gaseous Te(NCO)2, name: bis(isocyanato)tellurium
functional: ωB97M-V//ωB97X-D3(BJ)
Te 5p AO contribution to the excess-electron MO (optimized anion): 82 %
N 2p AO contribution to the excess-electron MO (optimized anion): 7 %
O 2p AO contribution to the excess-electron MO (optimized anion): 6 %
RMS radius of the excess-electron orbital in the relaxed anion: 2.1 Å

gaseous TeBr, name: tellurium monobromide
functional: ωB97M-V//ωB97X-D3(BJ)
Te 5p AO contribution to the excess-electron MO (optimized anion): 92 %
Br 4p AO contribution to the excess-electron MO (optimized anion): 8 %
RMS radius of the excess-electron orbital in the relaxed anion: 1.8 Å